LDA predicts that a neutral N interstitial defect in Pd5CuSn2 (#55) (32-atom cell) has a density of states within about 0.4 eV of the Fermi level of 0.360 states/eV per atom. r²SCAN predicts that LaCr2Si2C (#123) (remark: doubtful: a missing or small moment may come from starting with too little spin, or none) has a density of states within about 0.4 eV of the Fermi level of 0.638 states/eV per atom. PBEsol predicts that a Nb-for-Hf substitution (site 2 of 3) in Hf3W3C4Si2 (#156) (16.7% Nb) has a density of states within about 0.4 eV of the Fermi level of 0.424 states/eV per atom. MS2 predicts that Si5GeC4 (#44) has a density of states within about 0.4 eV of the Fermi level of 0.082 states/eV per atom.